Q: What does r2SCAN shifted to the HSE06 gap give for Ba2CrN3 (P-1, #2)?
A: The long-wavelength limit of the optical refractive index n∞ is 2.58, the electronic part of the relative permittivity (εel) is 6.66, the real refractive index (589 nm) is 2.92, the long-wavelength refractive-index anisotropy is 0.380, the birefringence at 589 nm is 0.491 and the direct absorption onset at α = 1 μm⁻¹ is 1.77 eV.

Q: What does r2SCAN+rVV10 give for BaGe2Te4 (I4/m, #87)?
A: The zz component of the Ba electric-field-gradient tensor in its principal axis system is 12.6 ×10²¹ V/m², the η of the EFG at Ba is 0.00, the magnitude of e²qQ/h at the Ba site is 71.9 MHz, the highest Ba NQR frequency is 35.9 MHz, the zz component of the Ge electric-field-gradient tensor in its principal axis system is -0.92 ×10²¹ V/m² and the η of the EFG at Ge is 0.00.

Task: estimate the r²SCAN result for Sc3Ga (Immm).
Answer: average interband contribution to Im(ε) in the 800–2500 nm range 31

Task: estimate the r²SCAN result for Pt4CuAu (P4/mmm).
Answer: N(EF) with SOC 0.98 per eV per atom

Task: estimate the r2SCAN+rVV10 result for Rb2Ag2TiSe4 (C222).
Answer: avg. Bader charge (Rb) 0.82 e, avg. Bader charge (Ag) 0.21 e, avg. Bader charge (Ti) 1.63 e and avg. Bader charge (Se) -0.92 e

Q: What does r²SCAN give for ZnRhTeO6 (P-31c, #163)?
A: The Drude plasma energy ħΩ_p is 1.25 eV, the root mean square (RMS) electron velocity on the Fermi surface is 1.28 ×10⁵ m/s, the product of resistivity and mean free path is 43.0 ×10⁻¹⁶ Ω m², the ħω_p,min is 0.98 eV, the maximum plasma frequency is 1.36 eV and the best-axis ρλ is 38.8 ×10⁻¹⁶ Ω m².

Task: estimate the r2SCAN+rVV10 result for CdMnIn4Se8 (P-4, #81).
Answer: volume 28.1 Å³/atom

Task: estimate the HSE result for YSbTe (I4/mmm, #139).
Answer: calculated Eg^SOC 0.00 eV